Computed values

With r²SCAN, we obtain for BaZn2Ge2 (space group P4/nmm, tetragonal) a D(E_F) of 0.29 per eV per atom.

With r²SCAN, we obtain for CaMgPtGa (space group Amm2, orthorhombic) a Ca-3d N(E_F) per eV per Ca atom of 0.33, a Pt-5d N(E_F) per eV per Pt atom of 0.15, a Ga-4s N(E_F) per eV per Ga atom of 0.031 and a Ga-4p N(E_F) per eV per Ga atom of 0.56.